Calculated properties

MgNi2F6 (P-31m), temperature: 300 / HSE06 / share of the heat-carrying phonons' scattering that is by four-phonon collisions at 300 K by the Boltzmann equation in HSE06 6.2 % / free path beyond which half of the heat is carried at 300 K by the Boltzmann equation in HSE06 18.1 nm
CaRhO4 (Pbcn) / r²SCAN / energy of formation -1.48 eV per atom
PbY2Te4 (P2/m) / HSE06 / energy of formation -1.31 eV per atom
ordered AgAlTe1.5S0.5 (C2) / HSE06 / calculated band gap 2.16 eV
BaLa2PdO5 (P4/mbm) / r²SCAN / net moment 0.00 μB per atom
K2SiAs2 (Ibam) / r²SCAN / density 2.87 g/cm³ / energy above competing phases -89 meV/atom / cohesive energy 3.01 eV/atom
La4Ti5Si4O22 (C2/m) / HSE06 / energy of formation -3.28 eV per atom
Ca2Pd2Cd (C2/c) / r²SCAN / volume 22.6 Å³ per atom
Ba4SnSb (I4mm) / r2SCAN+rVV10 / volume 43.5 Å³ per atom
Y4PtAl (F-43m) / r2SCAN, with independent particles / film's extinction coefficient k at 365 nm 2.19 / film's refractive index n at 365 nm 1.73
Pa3Ni4Si4 (Immm) / r²SCAN / net moment 0.00 μB per atom
SrMg2N2 (P-3m1), (20-21) surface / r²SCAN / surface energy 1.05 J/m²
YAgF4 (P4/mmm), (102) surface plane / r²SCAN / surface energy 0.52 J/m²
Nd2MgNiO6 (R-3) / r2SCAN+U (remark: 4f moments left out) / net moment 0.00 μB per atom
MgZrN2 (I4_1/amd) / AMSET without the carriers' screening of phonons (r2SCAN's bands fitted to HSE06's, with spin-orbit coupling) / share of polar phonons in the pure crystal's scattering of holes at 900 K 98 % / ratio of the best axis's peak power factor with holes at 900 K by AMSET to the worst axis's at that doping 1.8 / peak power factor with holes at 900 K by AMSET along the best axis 19.0 μW/(cm K²) / conductivity with 10¹⁹ holes per cm³ at 900 K by AMSET 14 S/cm / mobility with 10¹⁹ holes per cm³ at 900 K by AMSET 9 cm²/(V s)
tetragonal silver gallium disulfide, (102) surface plane / r²SCAN / surface energy 0.50 J/m²
Na2ZnGe (Cmcm) / r2SCAN+rVV10 / density 3.40 g/cm³ / energy above competing phases -39 meV/atom / cohesive energy 2.20 eV/atom / states at Fermi level 0.07 per eV per atom
Sm2Sn2O7 (Fd-3m), temperature: 300, grain: 20, mass of: Sm, mass: 30.0 / Boltzmann equation in the hybrid HSE06, with Sm's mass set to 30 / share of the lattice thermal conductivity that is tunnelling between modes at 300 K by the Boltzmann equation in HSE06, with one element's mass changed 10.09 % / share of the heat-carrying phonons' scattering that is by four-phonon collisions at 300 K by the Boltzmann equation in HSE06, with one element's mass changed 5.7 % / free path beyond which half of the heat is carried at 300 K by the Boltzmann equation in HSE06, with one element's mass changed 57.1 nm / lattice thermal conductivity along a at 300 K by the Boltzmann equation in HSE06, with one element's mass changed 6.06 W/(m K) / lattice thermal conductivity along b at 300 K by the Boltzmann equation in HSE06, with one element's mass changed 6.06 W/(m K) / lattice thermal conductivity along c at 300 K by the Boltzmann equation in HSE06, with one element's mass changed 6.06 W/(m K)
TiWB2 (Amm2) / r²SCAN / resistivity at 300 K 12.5 μΩ cm
olivine-type dicalcium germanate / r2SCAN0, of the electrons alone, at long wavelengths / birefringence 0.041 / refractive index 1.668
Cd2ZnSe3 (Cc) / perturbation theory (r2SCAN) / electronic permittivity, as AMSET was given it 6.5
Sr2SiS4 (P21/m), (011) surface / r²SCAN / surface energy 0.33 J/m²
Mn2Co (Cmcm) / r²SCAN / energy of formation -0.09 eV per atom
CuGa3As2Se2 (P-4m2) / phonons at Γ and the response to a field (r2SCAN+rVV10) / static permittivity, as AMSET was given it 13.3 / polar phonon's effective energy 31 meV